DFT results

Crystal, Case, Functional, Remark, Transition level above valence band of amorphous InGaZnO4 (+2/+1) [eV], Transition level above valence band of amorphous InGaZnO4 (+1/0) [eV]
N substituting for O near the a-SiO2/a-InGaZnO4 interface, "6.5 Å into the amorphous InGaZnO4 from interface 1, at a site bonded to 1 Ga + 1 In + 1 Zn", TASK, one site in one model; a metastable level in HSE06; the glass itself may hold the carrier; includes a wider rearrangement of the stack; its depth differs with its charge; the same calculation in HSE06 missed its lab check, 1.54, 0.87